Compound  Space group  System  Functional  Remark  Result
La₂MnFeSi₂  #115  neutral Mn vacancy defect (VMn), supercell size: 24 atoms  DFT-PBEsol  -  DOS near E_F (about ±0.4 eV) 0.923 states/eV per atom; spin polarization P close to the Fermi level -25.92 %; net magnetic moment of the simulation cell (spin only) 6.557 μB; largest atomic spin magnetic moment 2.620 μB
ordered Hf₀.₂₅Zr₀.₂₅Ti₀.₅O₂  #6  -  DFT (r2SCAN)  doubtful: it includes the strain energy of another functional's geometry  E_f -3.44 eV/atom
MoPAs  #36  -  DFT-PBEsol  doubtful: it includes the strain energy of another functional's geometry  E_f -0.47 eV/atom
ordered NbWS₂Te₀.₅Se₁.₅  -  2D sheet  DFT-PBE  doubtful: it includes the strain energy of another functional's geometry  mixing energy relative to isostructural NbWS₂Se₂ and NbWS₂Te₂ sheets -0.223 meV atom⁻¹
(100) BaTeS₂ surface  #113  14.4 Å slab  HSE06@PBE  -  theoretical minimum vertical band gap 2.039 eV
ordered In₀.₅Al₀.₅Sb  #156  neutral Al-on-Sb antisite (AlSb) (next to 1 Al and 3 In), relative to the pure elements, supercell of 36 atoms  DFT (r2SCAN)  doubtful  defect formation enthalpy ΔH_f 1.88 eV
(010) ordered Sn₀.₂Ge₀.₈Te surface  #8  6.3 Å slab  DFT-PBE  doubtful: the cell's symmetry or starting geometry may have kept it from a lower structure  theoretical band gap 0.36 eV
ZrSnGe₂O₈  #2  -  vdW-DF-cx  -  cell volume per atom 10.3 Å³ per atom
(101̄0) InScO₃ surface  #194  6.0 Å slab  DFT-PBE  -  theoretical minimum vertical band gap 1.709 eV
(112̄0) RbLuOS surface  #160  5.5 Å slab  DFT-PBEsol  -  CBM depth below vacuum 1.80 eV
K2ClBr  R-3m  Se substituting for Cl, 1 in 7  DFT (r2SCAN)  -  lattice constant a 4.610 Å; cell length c 22.17 Å; avg. dopant–NN distance (6 neighbors) 3.312 Å; per-atom volume change ΔV/V_0 1.473 %
LaRhGe3  I4mm  (100) surface, 8.8 Å film  DFT (r2SCAN)  -  mean distance to the closest neighbouring atom 2.582 Å; slab thickness d between the centres of the outermost atoms 6.882 Å; smallest interatomic separation 2.361 Å
SbNbSe₄  #10  2D sheet, layer count 1  PBE+D3(BJ)  -  DOS near E_F (about ±0.2 eV) 0.209 states/eV per atom
(110) ordered Ge₀.₅Si₀.₅O₂ surface  #109  6.5 Å slab  DFT-PBEsol  -  surface formation energy 1.13 J m⁻²
(001) B11 ZrAg surface  #129  19.6 Å slab  DFT-PBEsol  -  surface formation energy 2.50 J m⁻²
Na₂MgSeS  #24  -  LAK  doubtful: the cell isn't fully relaxed  average electron effective mass 0.30 mₑ